Simulation summary

ZnSnO2 (space group P4mm) / PBE+D3(BJ) (remark: doubtful: the cell is unstable against strain in DFT) / elastic constant C11 90.57 GPa / elastic constant C12 83.90 GPa / elastic constant C13 9.72 GPa / elastic constant C33 20.61 GPa / elastic constant C44 -5.15 GPa
Cd₂Bi (space group P6/mmm, no. 191) / PET-OMat-S (machine-learned potential) / elastic constant C11 79.30 GPa / elastic constant C12 71.34 GPa / elastic constant C13 14.98 GPa / elastic constant C33 119.4 GPa / elastic constant C44 -1.71 GPa
Na₂Li₂OS (space group R3m, no. 160) / MACE-MPA-0 (machine-learned potential) / elastic constant C11 -361.3 GPa / elastic constant C12 433.6 GPa / elastic constant C13 24.26 GPa / elastic constant C33 70.56 GPa / elastic constant C44 -40.31 GPa
Zr₁₀Al₇ (space group P3̄1m, no. 162) / PET-OMat-S (machine-learned potential) / elastic constant C11 89.33 GPa / elastic constant C12 140.4 GPa / elastic constant C13 60.03 GPa / elastic constant C33 105.8 GPa / elastic constant C44 23.88 GPa
LiCaTl2 (space group F-43m) / PET-MAD-S 1.6 (machine-learned potential) / elastic constant C11 24.94 GPa / elastic constant C12 33.63 GPa / elastic constant C44 -3.32 GPa
Ta₂CSi (space group R3̄m, no. 166) / PET-OMAD-S (machine-learned potential) / elastic constant C11 250.9 GPa / elastic constant C12 151.8 GPa / elastic constant C13 181.0 GPa / elastic constant C33 304.8 GPa / elastic constant C44 -39.17 GPa
TaWTi (space group P3m1, no. 156) / PET-OMat-S (machine-learned potential) / elastic constant C11 132.7 GPa / elastic constant C12 147.6 GPa / elastic constant C13 151.2 GPa / elastic constant C33 221.8 GPa / elastic constant C44 -88.75 GPa
Zn₄As₂S (space group P4/mmm, no. 123) / PET-OMat-S (machine-learned potential) / elastic constant C11 107.3 GPa / elastic constant C12 23.01 GPa / elastic constant C13 28.14 GPa / elastic constant C33 119.7 GPa / elastic constant C44 27.48 GPa
Cu₄NH (space group P4̄3m, no. 215) / PBEsol (remark: doubtful: the cell is unstable against strain in DFT) / elastic constant C11 140.7 GPa / elastic constant C12 127.3 GPa / elastic constant C44 -5.59 GPa
Zn₂PdAl (space group F4̄3m, no. 216) / PET-MAD-S 1.6 (machine-learned potential) (remark: doubtful: the cell is unstable against strain in DFT) / elastic constant C11 94.67 GPa / elastic constant C12 117.4 GPa / elastic constant C44 62.50 GPa
GaAl₂N₂Sb (space group P3m1, no. 156) / PET-OMat-S (machine-learned potential) (remark: doubtful: the cell is unstable against strain in DFT) / elastic constant C11 181.9 GPa / elastic constant C12 93.73 GPa / elastic constant C13 19.77 GPa / elastic constant C33 177.0 GPa / elastic constant C44 -35.29 GPa
ZrWGe2 (space group P-6m2) / PET-OMat-S (machine-learned potential) (remark: doubtful: the cell is unstable against strain in DFT) / elastic constant C11 128.1 GPa / elastic constant C12 170.7 GPa / elastic constant C13 112.6 GPa / elastic constant C33 163.6 GPa / elastic constant C44 79.81 GPa